Calculated properties

EuAgCuGe2 (space group F222); TM; near-Fermi-level density of states (DOS, window half-width ≈ 0.4 eV): 1.598 states/eV per atom; spin polarisation near the Fermi level: 81.77 %; largest local spin magnetic moment μ_spin: 6.367 Bohr magnetons